DFT results

ruthenium tantalum niobium carbide Ru₄TaNb₃C₆ (P1)
functional: r2SCAN
heat of formation: -0.20 eV/atom